Within r2SCAN+U, Sr2Pb2ErCu3O8 [P4/mmm] is found to have an average atomic basin volume of strontium from Bader analysis of 16.4 Å^3, an average atomic basin volume of lead from Bader analysis of 22.1 Å^3, an average atomic basin volume of erbium from Bader analysis of 12.0 Å^3, an average atomic basin volume of copper from Bader analysis of 11.3 Å^3 and an average atomic basin volume of oxygen from Bader analysis of 13.1 Å^3.
Within r2SCAN+rVV10, Cs3CaIn3I8 [R-3m] is found to have an average atomic basin volume of cesium from Bader analysis of 40.8 Å^3, an average atomic basin volume of calcium from Bader analysis of 15.0 Å^3, an average atomic basin volume of indium from Bader analysis of 33.5 Å^3 and an average atomic basin volume of iodine from Bader analysis of 55.2 Å^3.
ordered Mg0.75Zn0.25O [P-43m] was studied in DFT (r2SCAN), where its average atomic basin volume of magnesium from Bader analysis equals 5.1 Å^3, its average atomic basin volume of zinc from Bader analysis equals 11.2 Å^3 and its average atomic basin volume of oxygen from Bader analysis equals 17.1 Å^3.
Within DFT (r2SCAN), Sc6Mg2Co [Amm2] is found to have an average atomic basin volume of scandium from Bader analysis of 18.2 Å^3, an average atomic basin volume of magnesium from Bader analysis of 30.2 Å^3 and an average atomic basin volume of cobalt from Bader analysis of 32.0 Å^3.
YIr2In5 [Immm] was studied in DFT (r2SCAN), where its average atomic basin volume of yttrium from Bader analysis equals 17.5 Å^3, its average atomic basin volume of iridium from Bader analysis equals 26.3 Å^3 and its average atomic basin volume of indium from Bader analysis equals 20.7 Å^3.
PbRuF7 [P-1] was studied in r2SCAN+rVV10, where its average atomic basin volume of lead from Bader analysis equals 20.6 Å^3, its average atomic basin volume of ruthenium from Bader analysis equals 9.1 Å^3 and its average atomic basin volume of fluorine from Bader analysis equals 12.7 Å^3.
ZnNiTe [R3m] was studied in r2SCAN+rVV10, where its average atomic basin volume of zinc from Bader analysis equals 12.5 Å^3, its average atomic basin volume of nickel from Bader analysis equals 12.2 Å^3 and its average atomic basin volume of tellurium from Bader analysis equals 33.5 Å^3.
Fe3RhAl4 [P4/mmm] was studied in DFT (r2SCAN), where its average atomic basin volume of iron from Bader analysis equals 17.6 Å^3, its average atomic basin volume of rhodium from Bader analysis equals 21.6 Å^3 and its average atomic basin volume of aluminum from Bader analysis equals 6.8 Å^3.
TlInS [P21/m] was studied in r2SCAN+rVV10, where its average atomic basin volume of thallium from Bader analysis equals 31.9 Å^3, its average atomic basin volume of indium from Bader analysis equals 24.0 Å^3 and its average atomic basin volume of sulfur from Bader analysis equals 27.3 Å^3.
Ag3Sc3HfS8 [C2/m] was studied in DFT (r2SCAN), where its average atomic basin volume of silver from Bader analysis equals 20.3 Å^3, its average atomic basin volume of scandium from Bader analysis equals 10.1 Å^3, its average atomic basin volume of hafnium from Bader analysis equals 12.1 Å^3 and its average atomic basin volume of sulfur from Bader analysis equals 26.7 Å^3.
Y3Au4Si4 [Immm] was studied in DFT (r2SCAN), where its average atomic basin volume of yttrium from Bader analysis equals 15.7 Å^3, its average atomic basin volume of gold from Bader analysis equals 25.0 Å^3 and its average atomic basin volume of silicon from Bader analysis equals 17.4 Å^3.
Within r2SCAN+rVV10, Y8GeTe3S3 [R-3m] is found to have an average atomic basin volume of yttrium from Bader analysis of 19.2 Å^3, an average atomic basin volume of germanium from Bader analysis of 33.4 Å^3, an average atomic basin volume of tellurium from Bader analysis of 40.1 Å^3 and an average atomic basin volume of sulfur from Bader analysis of 28.3 Å^3.
Within r2SCAN+rVV10, Cs2InAs [Amm2] is found to have an average atomic basin volume of cesium from Bader analysis of 43.0 Å^3, an average atomic basin volume of indium from Bader analysis of 40.7 Å^3 and an average atomic basin volume of arsenic from Bader analysis of 43.9 Å^3.
Within r2SCAN+U, Na4CoTeO6 [P2/c] is found to have an average atomic basin volume of sodium from Bader analysis of 7.9 Å^3, an average atomic basin volume of cobalt from Bader analysis of 9.8 Å^3, an average atomic basin volume of tellurium from Bader analysis of 8.8 Å^3 and an average atomic basin volume of oxygen from Bader analysis of 14.8 Å^3.
Within DFT (r2SCAN), Ti2Zn2In [Cmmm] is found to have an average atomic basin volume of titanium from Bader analysis of 12.7 Å^3, an average atomic basin volume of zinc from Bader analysis of 16.9 Å^3 and an average atomic basin volume of indium from Bader analysis of 23.5 Å^3.
FePt [C2/m] was studied in DFT (r2SCAN), where its average atomic basin volume of iron from Bader analysis equals 10.4 Å^3 and its average atomic basin volume of platinum from Bader analysis equals 17.6 Å^3.
Within DFT (r2SCAN), YCoZn [Amm2] is found to have an average atomic basin volume of yttrium from Bader analysis of 15.7 Å^3, an average atomic basin volume of cobalt from Bader analysis of 20.0 Å^3 and an average atomic basin volume of zinc from Bader analysis of 18.6 Å^3.
Within DFT (r2SCAN), KRhF6 [R-3] is found to have an average atomic basin volume of potassium from Bader analysis of 19.1 Å^3, an average atomic basin volume of rhodium from Bader analysis of 9.4 Å^3 and an average atomic basin volume of fluorine from Bader analysis of 14.4 Å^3.
LaB2C [Pbam] was studied in DFT (r2SCAN), where its average atomic basin volume of lanthanum from Bader analysis equals 19.8 Å^3, its average atomic basin volume of boron from Bader analysis equals 7.6 Å^3 and its average atomic basin volume of carbon from Bader analysis equals 14.3 Å^3.
Within r2SCAN+U+rVV10, Cs2SrMnCl6 [Fm-3m] is found to have an average atomic basin volume of cesium from Bader analysis of 38.9 Å^3, an average atomic basin volume of strontium from Bader analysis of 17.7 Å^3, an average atomic basin volume of manganese from Bader analysis of 11.0 Å^3 and an average atomic basin volume of chlorine from Bader analysis of 33.0 Å^3.
Cs2CaCe2Se6 [C2/m] was studied in r2SCAN+rVV10, where its average atomic basin volume of cesium from Bader analysis equals 39.1 Å^3, its average atomic basin volume of calcium from Bader analysis equals 14.2 Å^3, its average atomic basin volume of cerium from Bader analysis equals 19.6 Å^3 and its average atomic basin volume of selenium from Bader analysis equals 39.8 Å^3.
Within DFT (r2SCAN), TaV2Fe3 [P4/mmm] is found to have an average atomic basin volume of tantalum from Bader analysis of 15.1 Å^3, an average atomic basin volume of vanadium from Bader analysis of 10.6 Å^3 and an average atomic basin volume of iron from Bader analysis of 14.3 Å^3.
VTe4 [P4/nbm] was studied in r2SCAN+rVV10, where its average atomic basin volume of vanadium from Bader analysis equals 11.8 Å^3 and its average atomic basin volume of tellurium from Bader analysis equals 32.5 Å^3.
KCoCrSe3 [P21/m] was studied in DFT (r2SCAN), where its average atomic basin volume of potassium from Bader analysis equals 21.7 Å^3, its average atomic basin volume of cobalt from Bader analysis equals 12.8 Å^3, its average atomic basin volume of chromium from Bader analysis equals 11.0 Å^3 and its average atomic basin volume of selenium from Bader analysis equals 32.1 Å^3.